Computed values

| Crystal | Symmetry | Case | Theory | Remark | Result |
|---|---|---|---|---|---|
| amorphous In-Ga-Zn-O (In:Ga:Zn = 2:3:1) | - | O atom (bonded to 1 In and 2 Ga; 3.37 Å from the defect) at an O vacancy holding one H (charge +1; as H on metal; the missing O was bonded to 1 In and 2 Ga; nearest metals Ga at 1.8 Å, In at 2.2 Å, Ga at 2.5 Å, Ga at 3.4 Å and Ga at 3.8 Å) | HSE06 on r²SCAN geometries | such values missed their lab check; a learned potential made the glass | ¹⁷O QCC (C_Q) 6.20 MHz |
| NiSi2 | Fm-3m | In on Ni's site, rich limits set by the pure elements or spontaneous vacancies, ignoring other compounds | r2SCAN | not checked against measurements | dissolution energy of In from bulk In (Ni-rich) 4.97 eV; dissolution energy of In from bulk In (Si-rich) 4.64 eV |
| gas-phase formation of Mo(CH3)F5 and In(CH3)2F from MoF6 and In(CH3)3 via ligand exchange | - | - | ωB97M-V//ωB97X-D3(BJ) (ωB97X-V for some structures) | not checked against measurements | activation enthalpy at 298 K relative to the separated reactants on the singlet surface 31.1 kJ/mol |
| alpha-aluminum oxide | R-3c | calcium-copper pair (Ca_Al–Cu_i), charge -1, spin 1/2, about C3 symmetry, nucleus: O with 4 Al at 1.85 to 1.99 Å, 3.45 Å from the atom with the most spin, mean of 3 alike | PBEsol on HSE06 geometries | this charge is never the stable one | isotropic hyperfine parameter a for ¹⁷O -12.7 MHz; ¹⁷O dipolar hyperfine coupling T (A∥ = a_iso + 2T) -0.34 MHz; ¹⁷O quadrupole coupling constant 2.45 MHz; spin density integrated over the atom's Voronoi cell 0.005 electrons |
| ZrAl3 | I4/mmm | D023 structure, in shear on (010) along [100], other stresses relaxed | r2SCAN | this method missed its lab check | ideal shear strength (ISS) taken as the first peak in true stress 18.1 GPa; normalized ideal shear strength τ_max/G 0.162 |
| first transition state in the aqueous cleavage of the Si-O bond of Si(CH3)2(OH)-OSi(OH)3 (a cluster model of a low-k organosilicate) by HF with H3PO4 | - | 3 further explicit waters, etchant at 1 mol/L, its parts already together, associative path; at this point: Si-F forms and 3 H transfers | ωB97M-V/SMD//B3LYP-D4 | - | Wiberg bond index of the Si–O bond to the leaving group 0.72; intrinsic atomic orbital partial charge on the central silicon atom 1.69 e; IAO-derived partial atomic charge on the O being displaced -1.00 e; WBI(Si–F, forming) 0.15 |
| ZrSiO4 | I41/amd | La on Zr's site next to interstitial H, charge +2, spin 1, about C1 symmetry, nucleus: H with 1 O at 0.99 Å and 1 La at 2.67 Å, part of the defect, 6.53 Å from the atom with the most spin | r²SCAN on HSE06 geometries | the defect's images may have set the spin's place | ¹H isotropic hyperfine coupling constant -0.05 MHz; ¹H anisotropic hyperfine constant b (A∥ = a + 2b) 0.20 MHz; spin density integrated over the atom's Voronoi cell 0.000 electrons |
| Pb diffusion along the Σ11 symmetric tilt grain boundary of fcc Rh with boundary plane (113) and tilt axis [1-10] | - | - | r2SCAN | this method missed its lab check | E(substitutional Pb) − E(most stable Pb state there) 0.00 eV; E(Pb_Rh + V_Rh pair) − E(most stable Pb state there) 0.65 eV |
| clean (110) face of GaSb | - | neutral Si atom on Sb's site, 1.58 nm² simulation cell | rev-vdW-DF2//r²SCAN+rVV10 | r2SCAN+rVV10 missed its lab check | ΔE_seg from layer 6 to the surface layer, negative when the atom prefers the surface layer 0.72 eV; E_seg(6→2), negative = favourable 0.07 eV; segregation energy from the sixth atomic layer to the third atomic layer, negative if favourable 0.08 eV; segregation energy from layer 6 to layer 4, negative if favorable 0.00 eV |
| H3PO4-mediated Zr–O bond scission in the ZrO2 model cluster Zr(OH)F2-OZr(OH)3 in water | - | microsolvated by 3 extra waters, 1 mol/L etchant, metal binds the entering ligand first | ωB97M-V/SMD//B3LYP-D4 | this method missed its lab check; the metal has fewer neighbors than in many solids, so may react far more easily than its film; the metal may hold too few waters; ωB97M-V's barriers on metals are below measured ones; forms with a further bridge, which can be much lower, were left out | activation free energy at 25 °C (largest rise from the reactants or any earlier minimum) 48.8 kJ/mol; log10(k_Eyring/s⁻¹) per bond at 25 °C with 1 mol/L etchant 4.2 |
| the reaction CCHC(O)O* → CHC* + CO2* on Pt(111) | - | - | optB88-vdW//rev-vdW-DF2 | not checked against measurements | reaction energy relative to isolated adsorbed species, without coadsorbate interactions 0.19 eV |
| near-interface O interstitial in the m-HfO2(001)/a-SiO2 stack | - | 2.2 Å into the monoclinic HfO2 from interface 1, bonded to 2 Hf + 1 O at charge +2, bonded to 2 Hf + 1 Si at charge -2, Fermi level at the VBM of monoclinic HfO2, against O2 molecules | HISS | one site in one model; its depth differs with its charge; not checked against measurements | ΔE_f, charge state +1 -1.10 eV |
| 2H-aluminum nitride | - | hafnium-hydrogen pair (Hf_Al–H_i), charge +1, spin 1/2, about Cs symmetry, nucleus: Al with 4 N at 1.88 to 1.90 Å, 3.91 Å from the atom with the most spin, mean of 2 alike | PBEsol on HSE06 geometries | this charge is never the stable one | spin density integrated over the atom's Voronoi cell 0.014 electrons |
| SnS2 | P-3m1 | 1T polytype, in tension along [10-10], other stresses relaxed | HSE06 on r²SCAN+rVV10 geometries | the same calculation in r2SCAN+rVV10 missed its lab check; in r2SCAN+rVV10 an instability sets in before the peak | ideal tensile strength, estimated at r2SCAN+rVV10's peak strain 10.4 GPa |
| C_i near the SiO2/4H-SiC(11-20) interface | - | 0.7 Å into the amorphous SiO2 from interface 2, bonded to 1 C + 1 O at charge +2, bonded to 1 C + 1 O + 1 Si at charge -2 | HSE06 | one site in one model; this method missed its lab check | 0/-1 CTL referenced to the VBM of amorphous SiO2 5.23 eV; trap level (0/-1) below E_C of a-SiO2 2.24 eV |
| the reaction Ni(EtCp)* → Ni* + (EtCp)* on Ni/Si-terminated NiSi(010) (axes b < a < c) | - | - | harmonic transition-state theory on rev-vdW-DF2 | this method missed its lab check on barriers | decadic logarithm of the forward rate coefficient in s⁻¹ at 200 °C 4.8; decadic logarithm of the forward rate coefficient in s⁻¹ at 300 °C 6.2; decadic logarithm of the forward rate coefficient in s⁻¹ at 400 °C 7.3; log10 of the backward rate constant in site⁻¹ s⁻¹ at 300 °C and unit coverages 4.6 |